## 4H-SiC (space group P63mc), started as P63mc
r2SCAN results
Debye temperature from elastic constants: 1194 K
experiment: Debye temperature 1300 K (4H, 300 K)

## Zn5AgSi (space group P4/mmm)
PET-OMat-S (machine-learned potential) results
lowest optical-branch frequency at the BZ center (negative for an imaginary mode): 68.46 cm⁻¹

## CaZrN2 (space group R-3m, No. 166), 1.5 GPa
PBEsol results
lowest optical-branch frequency at the BZ center (negative for an imaginary mode): 150.6 cm⁻¹
direction-averaged lattice contribution to the thermal conductivity at 300 K: 15.42 W/m-K
lattice thermal conductivity perpendicular to the c axis at 300 K: 17.67 W/m-K
c-axis κ_lat at 300 K: 10.92 W/m-K
isotopically pure lattice thermal conductivity κ_pure at 300 K, averaged over x, y and z: 15.93 W/m-K

## ZrTi4MoN6 (space group P3m1, No. 156)
optB88-vdW results
remark: doubtful: it includes the strain energy of another functional's geometry
formation energy per atom: -1.66 eV/atom